Simulation summary

* the reaction SiI3* → SiI2* + I* on Si-terminated hexagonal MoSi2(10-11): rev-vdW-DF2 (remark: the surface itself rearranges; further bonds break past the saddle) Si-I separation at the saddle point for the dissociating bond 2.94 Å, magnitude of the imaginary vibrational wavenumber at the saddle point, slab kept rigid 63 cm⁻¹, total net Bader charge of the adsorbed species in the TS geometry -0.43 e, change in forward activation energy on including zero-point energy -0.01 eV